CdKAs in P4/nmm, no. 129 by an optimally tuned hybrid (PBE-based) => optimally tuned αSR 23.0 %, spread Ω of the Wannier function used in the optimal tuning 4.08 Å²
Bi2CaO4 in C2/m, no. 12 by DFT-r2SCAN => ε∞ (r2SCAN) 4.84
ZrVAl in Amm2 by DFT-r2SCAN => shear modulus G 68 GPa, tensile modulus 170 GPa
K2TeSe2 in Cmc21 by r2SCAN+rVV10 => flatness of the Wulff construction 1.04
Chevrel-phase Mo3Se4 by DFT-r2SCAN => bulk modulus 32 GPa
Ir16CoSi15 in Cm, no. 8 by DFT-r2SCAN (remark: the magnetic order is undecided) => largest site-resolved magnetic moment 2.12 μ_B, spontaneous magnetization 0.00 T, absolute spin polarisation at the Fermi level 0.00 %, FM stabilisation energy against the most favourable competing order -1 meV per magnetic atom
Na6PdSn2 in R-3m, (0001) surface by DFT-r2SCAN => surface energy 0.3 J/m^2
chromium tantalate in I41md, no. 109 by DFT-HSE06 => volume 11 Å³ per atom